Computed values

RPBE//r2SCAN+rVV10 predicts that the reaction O-H* + O-GaCl2* → (O)2GaCl* + HCl (later ligand exchange; following O-H* + GaCl3 → O-GaCl2* + HCl; the grafted Ga is bonded to one O and one OH of the surface) on amorphous SiO2 surface with 4.1 OH groups per square nanometer (1.45 nm² cell) (remark: not checked against measurements; one patch of a glass that a learned potential made) has a ΔE (reaction, separated products, best site found) of 1.57 eV.

TASK gives an N vacancy with added F near the interface of pseudomorphic Al0.25Ga0.75N on GaN(0001) (1.6 Å into the Al0.25Ga0.75N from interface 2, the N face, (000-1), of GaN against Al0.25Ga0.75N) (remark: one site in one model; the same calculation in HSE06 missed its lab check) an ε(+2/0) − E_VBM, GaN of 2.32 eV.

DFT (PBEsol) predicts that the Si-containing (21-31) twin boundary (TB) in HCP Ru (1.07 solute atoms per nm²) (remark: the same calculation in r2SCAN missed its lab check) has a lowest segregation energy E_seg,min with respect to the most stable solute site in bulk Ru (negative if bound) of -1.16 eV.

r2SCAN + T-matrix and Boltzmann transport predicts that W on C's site in 4H-SiC in P63mc (4H polytype, hexagonal (h) C site, charge +2, W relaxed off the site, like an interstitial beside a vacancy, no free-carrier scattering, 1e20 defects/cm³) (remark: this method missed its lab check on dopants that give free carriers; the defect's scattering is probably a little low) has an average phonon-defect scattering rate at 2 THz of 12 ns⁻¹, an average phonon-defect scattering rate at 3 THz of 76 ns⁻¹, an average phonon-defect scattering rate at 4 THz of 280 ns⁻¹, an average phonon-defect scattering rate at 6 THz of 260 ns⁻¹, an average phonon-defect scattering rate at 8 THz of 240 ns⁻¹ and an average phonon-defect scattering rate at 12 THz of 200 ns⁻¹.

r2SCAN on r2SCAN+rVV10 geometries gives a C atom (bonded to 2 O) of intact adsorbed CO2 on HfO2(001) (monoclinic, fluorinated, bridging F: 7.6 nm⁻²) (coverage 0.95 per nm²) (remark: one of several forms of this termination; the surface is metastable, as it has a lower form; less sure, as electrons probably drifted into a level that the hole pulls down) a final-state Bader charge of C, including the core-hole charge of 1.10 e and a screening electrons gained by the adsorbate with the core hole (Bader count, which overstates charge transfer) of 0.24.

r2SCAN+rVV10//rev-vdW-DF2 gives Co(CH2CHCH2)(CO)3* dissociation to Co(CH2CHCH)(CO)3* and H* on the Co/Si-terminated CoSi(100) surface at a preadsorbed I coverage of 5.1 nm⁻² (1.56 nm² cell) (remark: the same calculation in rev-vdW-DF2 missed its lab check on clean surfaces' barriers; the slab's lower magnetic state isn't used; it binds differently on the clean surface) a TS energy shift, covered minus clean surface, gas-referenced of 3.04 eV.

r2SCAN+rVV10 with HSE06 band edges gives interstitial Mg in stibnite Sb2S3 in Pnma (remark: a further charge may be stable; a lower state may be missing) a highest stable charge state of 2 e and a lowest thermodynamically stable charge state of 0.00 e.

DFT (r2SCAN) gives an O atom (bonded to 1 In and 3 Zn; 2.91 Å from the defect) at an O vacancy with one H 2.7 Å away (charge -1; as H on metal; the missing O was bonded to 1 In and 3 Zn; the metals nearest to the vacant site are Zn at 1.6 Å, Zn at 1.8 Å, In at 2.0 Å, Zn at 2.2 Å and Zn at 3.1 Å) in amorphous mixed oxide of indium, gallium and zinc in the atomic proportions 5:1:6 (remark: such values missed their lab check; a learned potential made the glass; it may ionize in a larger cell; metals trap two of the electrons, and in HSE06 such forms are almost never as stable as charge +1) an oxygen-17 quadrupolar coupling C_Q of 2.65 MHz and an electric-field-gradient (EFG) asymmetry η of 0.57.

r2SCAN+rVV10 gives PH3/Cl-covered GaN(0001), 3 Cl per 4 top Ga (coverage 0.95 per nm², reacted: its P on 1 Ga, Cl came loose from the slab, and in the surface 6 Ga-Cl bonds opened and 2 Ga-Cl bonds formed) (remark: not checked against measurements; the slab has an unscreened polarization field; other products may be lower) an E_ads for reactive adsorption from the gas phase (negative if exothermic) of -0.59 eV.

ωB97M-V//ωB97X-D3(BJ) predicts that the silylation channel of the gas-phase W(CH3)6 + Si2H6 reaction leading to W(SiH3)(CH3)5 + SiH3CH3 (remark: not checked against measurements) has a H(products) − H(reactants) at 298 K of -60.9 kJ/mol, a molar Gibbs energy change on reaction at 100 °C and a pressure of 1 bar of -62.8 kJ/mol, a molar Gibbs energy change on reaction at 200 °C and a pressure of 1 bar of -63.2 kJ/mol, a molar Gibbs energy change on reaction at 300 °C and a pressure of 1 bar of -63.5 kJ/mol and a molar Gibbs energy change on reaction at 400 °C and a pressure of 1 bar of -63.8 kJ/mol.

rev-vdW-DF2 gives an ordered monolayer of the phosphonic acid C12H24F3O3P (R-PO(OH)2 → RPO3H* + ½ H2, R = 12,12,12-trifluorododecyl) on bare Ta(110) substrate (3.26 molecules per nm², 1 per cell) (remark: this kind of calculation missed its lab check) a SAM thickness (uncoated surface's top atom to molecules' top atom, H atoms excluded) of 13.1 Å.

PBEsol on HSE06 geometries gives the Cl–Ga complex (Cl_O–Ga_Al) in α-aluminum oxide in R-3c (charge +2, spin 1/2, about C1 symmetry, nucleus: Al with 6 O at 1.83 to 1.98 Å, 1.94 Å from the atom with the most spin) (remark: the sign means little, as η is near 1) an e²qQ/h of ²⁷Al of 2.12 MHz.